Computed values

Within HSE06, perovskite sodium magnesium hydride is found to have a theoretical lowest direct bandgap of 4.53 eV and a theoretical electronic band gap E$_{g}$ with SOC included of 4.53 eV.